Relaxed structures from a DFT study of SiH3(NMe2) adsorbed on bare amorphous HfO2

They can include metastable forms and reference structures, such as a clean host or a free molecule. Learned potentials proposed many of the starting structures, and made any amorphous part.

A slab (C2H15Hf28NO59Si), relaxed in r2SCAN+rVV10 with the first 49 atoms held:
106
Lattice="11.0452 0 0 -0.3012 10.8186 0 0 0 32" pbc="T T F"
H 3.936 6.808 5
O 4.146 7.473 5.655
H 0.503 1.544 6.021
H 2.618 3.776 6.006
O 1.034 0.885 6.479
O 1.971 3.436 6.627
H 6.892 8.544 6.691
O 1.544 9.102 6.869
O 9.528 8.735 7.066
Hf 3.057 7.979 7.209
H 4.377 10.627 7.22
O 2.018 6.307 7.3
O 4.565 9.685 7.311
O 6.901 8.257 7.61
Hf -0.088 9.996 7.559
O 10.165 4.413 7.75
Hf 2.333 1.742 7.914
O 4.261 1.958 7.916
Hf 1.026 4.792 7.981
H 6.879 6.044 7.958
O 9.872 0.572 8.287
O 6.962 5.309 8.578
O 7.571 2.533 8.751
Hf 8.725 8.243 8.782
O 1.72 0.124 8.932
Hf 5.617 9.168 9.042
O 1.548 3.061 9.13
Hf 8.717 4.309 9.109
O 3.958 7.954 9.117
Hf 5.618 2.347 9.356
O 9.403 6.454 9.389
O 10.53 9.066 9.431
O 5.564 0.263 9.567
Hf 8.797 1.012 9.78
O 7.66 9.826 9.836
O 0.983 5.385 9.872
O 5.046 4.194 9.951
O 6.887 7.56 9.973
O 9.74 2.813 10.215
Hf 6.206 5.764 10.69
O 1.466 8.172 10.661
Hf 0.733 10.249 10.7
Hf -0.152 6.857 10.828
Hf 0.517 3.438 10.92
O 7.726 4.499 10.956
O 4.279 2.079 11.061
O 6.846 1.814 11.203
Hf 3.387 7.977 11.179
O 5.192 9.052 11.168
O 9.97 0.201 11.277
O 4.156 6.138 11.325
O 1.019 1.506 11.384
O 10.311 5.048 11.608
O 2.821 10.188 11.58
Hf 5.139 0.308 11.683
Hf 3.978 3.971 11.718
Hf 7.373 8.713 11.746
O 9.408 8.083 11.81
O 2.009 4.171 12.168
O 6.749 6.886 12.418
Hf 7.433 3.106 12.642
O 5.74 4.421 12.633
O 6.675 10.45 12.557
O 0.457 9.931 12.71
O 0.471 6.845 12.945
Hf 10.781 1.059 13.027
O -0.033 3.14 13.218
O 3.067 8.094 13.268
O 8.79 1.685 13.365
O 3.784 2.94 13.501
O 4.455 0.257 13.606
Hf 10.38 5.159 13.6
O 8.389 4.707 13.68
Hf 2.268 10.109 13.737
Hf 10.231 8.544 13.764
O 7.93 8.665 13.914
Hf 1.94 3.338 14.043
O 1.596 1.247 14.13
O 6.307 2.444 14.209
Hf 7.544 6.5 14.202
Hf 7.707 10.793 14.221
O 9.712 10.455 14.414
O 3.389 5.247 14.476
Hf 2.075 6.842 14.496
O 9.543 6.779 14.659
Hf 5.075 4.089 14.756
O 0.964 8.616 14.783
O 0.912 4.999 14.869
O 6.249 5.647 15.336
Hf 5.003 0.957 15.462
O 6.806 0.191 15.691
O 3.082 10.212 15.652
O 4.445 2.753 16.098
N 2.753 7.575 16.572
H 5.039 8.657 16.591
H 4.534 6.421 16.709
Si 3.725 9.289 16.867
H 0.849 6.763 17.148
H 0.92 8.533 17.081
C 3.598 6.555 17.246
H 4.561 10.787 17.207
H 3.074 5.596 17.304
C 1.479 7.64 17.347
H 3.825 6.87 18.273
H 3.228 9.363 18.262
H 1.698 7.65 18.418

A slab (C2H15Hf28NO59Si), relaxed in r2SCAN+rVV10 with the first 49 atoms held:
106
Lattice="11.0452 0 0 -0.3012 10.8186 0 0 0 32" pbc="T T F"
H 3.936 6.808 5
O 4.146 7.473 5.655
H 0.503 1.544 6.021
H 2.618 3.776 6.006
O 1.034 0.885 6.479
O 1.971 3.436 6.627
H 6.892 8.544 6.691
O 1.544 9.102 6.869
O 9.528 8.735 7.066
Hf 3.057 7.979 7.209
H 4.377 10.627 7.22
O 2.018 6.307 7.3
O 4.565 9.685 7.311
O 6.901 8.257 7.61
Hf -0.088 9.996 7.559
O 10.165 4.413 7.75
Hf 2.333 1.742 7.914
O 4.261 1.958 7.916
Hf 1.026 4.792 7.981
H 6.879 6.044 7.958
O 9.872 0.572 8.287
O 6.962 5.309 8.578
O 7.571 2.533 8.751
Hf 8.725 8.243 8.782
O 1.72 0.124 8.932
Hf 5.617 9.168 9.042
O 1.548 3.061 9.13
Hf 8.717 4.309 9.109
O 3.958 7.954 9.117
Hf 5.618 2.347 9.356
O 9.403 6.454 9.389
O 10.53 9.066 9.431
O 5.564 0.263 9.567
Hf 8.797 1.012 9.78
O 7.66 9.826 9.836
O 0.983 5.385 9.872
O 5.046 4.194 9.951
O 6.887 7.56 9.973
O 9.74 2.813 10.215
Hf 6.206 5.764 10.69
O 1.466 8.172 10.661
Hf 0.733 10.249 10.7
Hf -0.152 6.857 10.828
Hf 0.517 3.438 10.92
O 7.726 4.499 10.956
O 4.279 2.079 11.061
O 6.846 1.814 11.203
Hf 3.387 7.977 11.179
O 5.192 9.052 11.168
O 9.931 0.191 11.3
O 4.263 6.136 11.272
O 0.991 1.484 11.387
O 2.796 10.242 11.549
Hf 5.149 0.301 11.626
O 10.343 5.061 11.648
Hf 7.343 8.73 11.737
Hf 4.031 3.981 11.76
O 9.368 8.116 11.816
O 2.058 4.055 12.127
O 6.769 6.898 12.425
Hf 7.493 3.141 12.599
O 5.798 4.418 12.649
O 6.659 10.461 12.592
O 0.467 9.921 12.741
Hf 10.742 1.048 13.022
O 0.326 6.945 12.975
O -0.073 3.123 13.168
O 8.75 1.666 13.398
O 3.253 8.384 13.356
O 4.459 0.333 13.518
O 3.841 2.862 13.627
Hf 10.386 5.185 13.643
O 8.393 4.725 13.722
Hf 10.144 8.559 13.734
Hf 2.336 10.209 13.699
O 7.926 8.687 13.936
Hf 1.921 3.274 13.987
Hf 2.238 6.787 13.952
O 3.523 5.282 14.139
O 1.539 1.251 14.155
O 6.363 2.554 14.225
Hf 7.562 6.542 14.212
Hf 7.654 10.797 14.269
O 9.676 10.464 14.454
O 0.988 4.928 14.749
O 9.536 6.82 14.726
Hf 5.123 4.268 14.761
O 1.029 8.683 14.823
Hf 5.026 1.297 15.193
O 6.256 5.795 15.394
O 6.631 0.236 15.676
H 1.135 8.788 15.82
O 3.168 10.656 15.753
O 4.56 2.973 16.157
H 0.963 0.352 16.857
H 3.902 8.556 17.097
Si 3.109 9.805 17.15
H 10.51 9.97 17.346
N 1.46 9.304 17.407
C 0.462 10.364 17.566
H 0.217 7.732 18.035
H 1.947 7.377 18.081
H 3.605 10.71 18.226
C 1.202 8.151 18.267
H 0.454 10.773 18.583
H 1.216 8.415 19.332
